RPBE-D3//r2SCAN+rVV10 run on NF₃/OH:4H-SiC(0001), with each top-layer Si bonded to a single OH, associative (non-dissociative) adsorption at 1.02 nm⁻² (remark: not checked against measurements; an idealized termination) finished: adsorption energy (negative if bound) = -0.11 eV
rev-vdW-DF2 run on Sn(NMe2)4 adsorbed on bare Co(0001), associative (non-dissociative) adsorption at 0.68 nm⁻² (remark: the same calculation in r2SCAN+rVV10 missed its lab check; at best metastable, as a reacted form is lower in r2SCAN+rVV10) finished: adsorption energy (negative if bound) = -2.05 eV
r2SCAN+rVV10 run on MoCl₅ on clean anatase TiO₂(101), associative (non-dissociative) adsorption at 0.86 nm⁻² (remark: not checked against measurements) finished: adsorption energy (negative if bound) = -2.10 eV
rev-vdW-DF2//r2SCAN+rVV10 run on SiMe3(NMe2) adsorbed on Si(100)-(2×1), with one H on each dimer atom, associative (non-dissociative) adsorption at 0.85 nm⁻² (remark: not checked against measurements) finished: adsorption energy (negative if bound) = -0.45 eV
optB88-vdW//rev-vdW-DF2 run on atomic Cl adsorbed on Ni-terminated δ-Ni2Si(100) (axes b < a < c) (remark: the same calculation in rev-vdW-DF2 missed its lab check) finished: adsorption energy (negative if bound) = -3.51 eV, formation energy (against HCl(g) and H2(g)) = -1.31 eV
optB88-vdW//rev-vdW-DF2 run on WOBr adsorbed on the W(110) surface (remark: the same calculation in rev-vdW-DF2 missed its lab check) finished: adsorption energy (negative if bound) = -6.65 eV, formation energy (against W(s), HBr(g), H2O(g) and H2(g)) = -2.92 eV
optB88-vdW//rev-vdW-DF2 run on MoF5 adsorbed on Mo(111) (remark: the same calculation in rev-vdW-DF2 missed its lab check; some starts fell apart, so it may be short-lived) finished: adsorption energy (negative if bound) = -5.00 eV, formation energy (against Mo(s), HF(g) and H2(g)) = -6.03 eV
rev-vdW-DF2 run on CuO adsorbed on the Cu(111) surface (remark: this method missed its lab check) finished: adsorption energy (negative if bound) = -4.02 eV, formation energy (against Cu(s), H2O(g) and H2(g)) = 1.60 eV